ordered CrSn0.5Ge1.5 (space group Amm2, #38) by LDA (remark: doubtful: it includes the strain energy of another functional's geometry) => energy of mixing from CrSn2 and CrGe2 in the I4/mmm structure 53.67 meV/atom
TaCoGe (space group P4/nmm, #129), +1.5% uniaxial strain along [001] by SevenNet-l3i5 (machine-learned potential) => energy relative to the unstrained cell 1.612 meV/atom, uniaxial stress, positive in tension 2.449 GPa